First-principles data

trigonal HfTiN (P3m1), (11-20) face, t_film = 6.2 Å; SOGGA; density of states within about 0.2 eV of the Fermi energy: 0.800 states/eV per atom
orthorhombic MgPdGa (Pnma), (100) face, t_film = 8.7 Å; MACE-MPA-0 (machine-learned potential); surface formation energy: 0.9 J/m^2
orthorhombic SiAs2 (Pbam), Ga_Si (site 1 of 2), 1 in every 16 substituted; r2SCAN+D4 (remark: doubtful: it includes the strain energy of another functional's geometry); energy of substitution: 0.4 eV
monoclinic In5NP3As (Cm), (010) face, t_film = 4.0 Å; DFT (LDA) (remark: doubtful: it includes the strain energy of another functional's geometry); surface formation energy: 0.6 J/m^2
cubic Zr4Co7Ge6 (Im-3m), Ir_Co (6-fold site), 1 in every 14 substituted; DFT (r2SCAN); cell parameter a: 7.847 Å; average distance from the dopant site to its 6 nearest neighbors: 2.559 Å; relative change in volume per atom: 0.829 %
AgNiO2 (C2/c), (001) surface, 7.4 Å film; HSE12 (remark: doubtful: this k-mesh is coarse for a metal); electron affinity (EA): 4.8 eV
orthorhombic B4N3P (Amm2), neutral Vac_P, 64-site supercell, all Δμ = 0 relative to the elemental phases; DFT (r2SCAN); E_form: 1.1 eV
monoclinic Rb2MoO2S2 (C2/c), (001) face, t_film = 12.7 Å; DFT (LDA); electron affinity (EA): 3.5 eV
rosiaite-type MnSb2O6, (11-20) face, t_film = 10.4 Å; DFT (PBEsol); largest atomic spin magnetic moment: 4.271 μ_B
orthorhombic Rb2PdF2Cl2 (Pmm2), neutral Vac_F, 28 atoms per supercell; PBEsol+DMFT; maximum PM-phase persistent d-shell moment: 0.803 μ_B; largest unscreened (instantaneous) d-shell local moment: 0.928 μ_B
trigonal CsKNaP (P-3m1), (10-10) face, t_film = 9.0 Å; r2SCAN+D3(BJ); calculated direct band gap: 0.359 eV
Ti2Pt2GaSb (I-42d), Nb substituting for Ti, 1 in 8; DFT (r2SCAN); cell parameter a: 6.100 Å; c: 12.17 Å; average distance from the dopant site to its 10 nearest neighbors: 2.896 Å; relative change in volume per atom: 0.563 %
In6Se3S2 (C2/m), neutral In vacancy (next to 3 S), 33-atom cell; DFT (PBEsol) (remark: doubtful); density of states within about 0.4 eV of the Fermi energy: 0.329 states/eV per atom
CaMgSc2Zn4 (R-3m), neutral Ca vacancy, 32-atom cell; DFT (PBEsol); density of states within about 0.4 eV of the Fermi energy: 0.587 states/eV per atom
orthorhombic Sr7Pd2Ag2 (Imm2), neutral Vac_Sr (next to 3 Ag and 2 Pd), 33 atoms per supercell; DFT (r2SCAN) (remark: doubtful: a label or description may not fit the structure that was computed); density of states within about 0.4 eV of the Fermi energy: 0.549 states/eV per atom
tetragonal TaNbC2 (P4/nmm); HSE12; density of states within about 0.4 eV of the Fermi energy: 0.256 states/eV per atom
cubic Nb2VMo (F-43m), Zr_V, 1 in every 8 substituted; DFT (LDA); density of states within about 0.4 eV of the Fermi energy: 1.239 states/eV per atom
tetragonal MgAgCu2 (I-4m2), (100) face, t_film = 7.7 Å; DFT (r2SCAN); electron work function: 4.0 eV
AgCu2PS4 (Pmn21), Co substituting for Ag, 1 in 4; MACE-MPA-0 (machine-learned potential); energy of substitution: 0.7 eV
Sr2SbBr (R-3m), neutral Sb vacancy, 28-atom cell, from the pure elements; PET-OMat-S+D3(BJ) (machine-learned potential); E_form: 3.2 eV
hexagonal ThNiAl (P-62m), (10-10) face, t_film = 18.0 Å; DFT (r2SCAN); density of states within about 0.2 eV of the Fermi energy: 0.542 states/eV per atom
rhombohedral TiCoPtGa (R3m); DFT (r2SCAN); largest atomic spin magnetic moment: 1.698 μ_B
tetragonal VMo4Ir5 (P4/mmm), (110) face, t_film = 7.7 Å; hybrid DFT (HSE06); calculated electronic band gap: 0.0 eV
monoclinic Bi2Si2O7 (C2/m), Sn_Si, 1 in every 6 substituted; hybrid DFT (HSE06); calculated widest DOS gap near the Fermi level EF: 3.269 eV; calculated HOMO-LUMO gap: 3.269 eV
orthorhombic HfNiP (Pnma), Nb_Hf, 1 in every 8 substituted; DFT (r2SCAN); density of states within about 0.4 eV of the Fermi energy: 0.460 states/eV per atom
trigonal Ge2As2Te5 (P-3m1), Bi_As, 1 in every 8 substituted; PET-OMAD-S (machine-learned potential) (remark: doubtful: it includes the strain energy of another functional's geometry); energy of substitution: -0.3 eV
TaGeSb (P4/nmm), (100) surface, 9.3 Å film; hybrid DFT (HSE06); density of states within about 0.2 eV of the Fermi energy: 0.447 states/eV per atom
stibnite Sb2S3 (Pnma), W substituting for Sb (5-fold site), 1 in 16; mBEEF (remark: doubtful: it includes the strain energy of another functional's geometry); energy of substitution: 1.4 eV
Mn3Pt2Ni5 (Pmmm), (110) surface, 6.3 Å film; DFT (PBEsol); density of states within about 0.2 eV of the Fermi energy: 1.334 states/eV per atom; DOS spin polarization near EF: -8.93 %; largest atomic spin magnetic moment: 3.685 μ_B
tetragonal Pt2Ni3 (I4/mmm), (101) face, t_film = 7.9 Å; DFT (r2SCAN); calculated electronic band gap: 0.0 eV
CaGeN (P4/nmm), neutral Ge-on-Ca antisite, 24-atom cell, from the pure elements; optB88-vdW (remark: doubtful: it includes the strain energy of another functional's geometry); E_form: 3.7 eV
rhombohedral Sr2BiSbO6 (R3); EV93; electron band mass: 1.02 mₑ